First-principles data

## CeB12(3 3 1) slab (space group Fm-3m, No. 225)
DFT-r2SCAN results
work function φ: 3.8 eV

## BaAu2SnS4 (space group C2221, No. 20)
DFT-r2SCAN results
shear modulus of elasticity: 13 GPa
E: 36 GPa

## Pd2S (space group Cmcm)
DFT-r2SCAN results
shear modulus of elasticity: 17 GPa
E: 45 GPa

## InSnSb (space group P3m1, No. 156), C interstitial (C_i)
r²SCAN+rVV10 results
E_bind (single C interstitial): -2.60 eV
relaxation volume of one C interstitial: 7.0 Å3
total magnetic moment of the cell with one extra C atom relative to the pristine cell: 0.00 Bohr magnetons

## Ni3PtSi4(2 1 0) slab (space group P21/m, No. 11), no spin
DFT-r2SCAN results
work function φ: 5.2 eV

## orthorhombic ZnSiN2 (space group Pna21)
DFT-r2SCAN results
r2SCAN high-frequency relative permittivity: 4.79

## chalcopyrite MgGeAs2(1 0 2) slab
DFT-r2SCAN results
remark: on (102), nearest to As and Ge
kinetic barrier to dissociative adsorption of H2 gas with the r2SCAN meta-GGA: 0.52 eV
H2 dissociation barrier relative to the adsorbed molecule at the r2SCAN level: 0.63 eV
energy of the H2 dissociation transition state with the r2SCAN functional: 0.52 eV

## Bi2GeO5 (space group Cmc21)
DFT-r2SCAN results
self-trapped hole (STH) binding energy: 0.383 eV
STH level depth: 1.18 eV

## layered perovskite K2ZnF4
r²SCAN+rVV10 results
effective mass of electrons: 0.53 mₑ

## wolframite InTaO4(0 1 0) slab
band alignment in G0W0 (on r²SCAN's bands) results
G0W0 ionization potential: 8.38 eV
EA (G0W0, most stable surface): 2.64 eV

## MgNi2-type ZrFe2(10-13) slab
DFT-r2SCAN results
surface formation energy: 2.5 J/m^2

## CdSiN2 (space group Pna21, No. 33)
derived from a search for surface states (r²SCAN+rVV10) results
fraction of the bulk semilocal band gap retained at the surface: 76 %

## Re2N(0001) slab (space group P63/mmc, No. 194)
DFT (LDA) results
surface formation energy: 1.6 J/m^2

## Zr2TaRu5B2(1 0 0) slab (space group P4/mbm, No. 127)
PET-MAD, on structures that it relaxed and DFT didn't results
remark: on the Zr side of (100), with the saddle 1.97 eV below the gas
dissociative adsorption barrier of gas-phase CO (MLIP, on MLIP-relaxed structures): 0.00 eV

## CeIn2Bi (space group P4/mmm, No. 123)
DFT-r2SCAN results
remark: the magnetic order is undecided
total magnetic moment per atom: 0.0 μB/atom

## Ag2AlBS4 (space group I-4, No. 82)
DFT-HSE06 results
calculated band-gap energy: 3.2 eV